RuLaSiH (P4/nmm, no. 129) by DFT (r2SCAN) -> cell volume per atom 17 Å³/atom
Cd2PI (P-4m2, no. 115) by r²SCAN+rVV10 -> cell volume per atom 31 Å³/atom